Calculated properties

Within SOGGA11-X, Rb2InBiBrCl5 (P1, no. 1) (remark: doubtful: it includes the strain energy of another functional's geometry) is found to have a mixing energy relative to Rb2InBiCl6 and Rb2InBiBr6 in the R3 structure of -1.669 meV atom⁻¹.